DFT results

formula & symmetry & case & functional & remark & surface energy σ [J/m^2] \\
\hline
La6CSb2 & Fm-3m & (111) surface, 17.3 Å film & r2SCAN+D3(BJ) & - & 0.84 \\
(11-20)-oriented RbKCd$_{2}$As$_{2}$ surface & P-3m1, #164 & 6.8 Å thick film & hybrid DFT (HSE06) & - & 0.45 \\
(100)-oriented TiSiNbGe$_{3}$ surface & C2, #5 & 6.4 Å thick film & hybrid DFT (HSE06) & doubtful: it includes the strain energy of another functional's geometry & 1.77 \\
(11-20)-oriented Zn$_{5}$S$_{2}$SeTe$_{2}$ surface & R3m, #160 & 4.0 Å thick film & DFT (LDA) & doubtful: it includes the strain energy of another functional's geometry & 0.32 \\
(10-10)-oriented TaNiGa surface & P-62m, #189 & 21.7 Å thick film & BEEF-vdW & doubtful: it includes the strain energy of another functional's geometry & 2.50 \\
(110)-oriented Ti$_{3}$MnPd$_{4}$ surface & P4/mmm, #123 & 4.4 Å thick film & DFT (r2SCAN) & doubtful & 1.65 \\
(100)-oriented V$_{4}$NiGa surface & Cmmm, #65 & 9.8 Å thick film & r2SCAN+rVV10 & - & 2.79 \\
(001)-oriented PtSbTe surface & P2$_{1}$3, #198 & 9.8 Å thick film & r2SCAN+SOC & doubtful: it includes the strain energy of another functional's geometry & 0.39 \\